DFT results

According to r²SCAN, delta-NbN has an E<sub>form</sub> of -1.11 eV/atom. Experiment gives NbN (phase not stated) a formation enthalpy of -236.4 kJ/mol (298.15 K).
At the r²SCAN+rVV10 level, Bi<sub>2</sub>TeSe<sub>2</sub> in Pnma shows an E<sub>form</sub> of -0.35 eV/atom. When Bi2TeSe2 (R-3m) is measured, the formation enthalpy is -128 kJ/mol.
According to strained cells' levels (r²SCAN, without spin-orbit coupling), MgCd<sub>2</sub>ZnTe<sub>4</sub> in I-4 has a hole deformation potential Ξ<sub>h</sub> of 1.2 eV.
At the Boltzmann equation in PET-MAD, on a structure that the potential relaxed and DFT didn't level, antifluorite Li<sub>2</sub>O (temperature: 300) shows a relative weight of the Wigner coherence term in κ<sub>lat</sub> at 300 K (BTE with an ML interatomic potential) of 2.58 %, a four-phonon scattering fraction for heat-carrying phonons at 300 K (BTE, MLIP) of 8.7 %, a κ-weighted median phonon MFP (MLIP, BTE, 300 K) of 13.1 nm, an a-axis lattice thermal conductivity at 300 K (BTE, machine-learned potential) of 26.72 W/m·K, a κ<sub>ph</sub>,b (300 K, MLIP + BTE) of 26.72 W/m·K and a c-axis phonon thermal conductivity κ<sub>ph</sub> at T = 300 K (Boltzmann transport equation, MLFF) of 26.72 W/m·K.